Simulation summary

Calculations on Re3S4Se2 (No. 156) with rSCAN (remark: doubtful: it includes the strain energy of another functional's geometry) yield a formation energy of -0.3 eV/atom.
Calculations on IrWO4 (No. 109) (+0.8% [100] uniaxial strain) with r²SCAN yield a density of states within about 0.4 eV of the Fermi level of 0.475 states/eV per atom, an energy relative to the unstrained cell of 0.592 meV/atom and a uniaxial stress, positive in tension of 2.520 GPa.